First-principles data

With PBE+U, we obtain for Cs2MnSe2O6 [R-3m, #166] a volume per atom of 19 Å^3/atom.

With PBE+D3(BJ), we obtain for InTe [P6_3/mmc, #194] (-0.8% uniaxial deformation along [11-20]) an E_strain of 0.318 meV atom⁻¹ and a σ_uniaxial (tensile > 0) of -0.361 GPa.

Calculations on AuIn [P4/mmm, #123] (optimized from a Cmmm geometry) with PBE yield a ρ of 12.13 g/cm3, an average nearest-neighbour interatomic distance of 3.009 angstrom, a lattice parameter a of 3.767 angstrom, a c-axis lattice parameter of 3.009 angstrom and a d_min(Au–any atom) of 3.009 angstrom.

With PBE, we obtain for a sheet of SnZrS4 a formation energy per atom of -0.9 eV per atom.